{"formula": "V2N", "sg": "P-31m", "case": "dissolved Cu, rich limits set by the pure elements or spontaneous vacancies, ignoring other compounds", "xc": "r²SCAN", "remark": "this method missed its lab check", "equilibrium activation energy for diffusion by the V vacancy mechanism, relative to its most stable site (V-rich limit) [eV]": 5.19, "activation energy for V-vacancy-mediated diffusion at equilibrium under N-rich conditions, referenced to the most stable site [eV]": 3.55}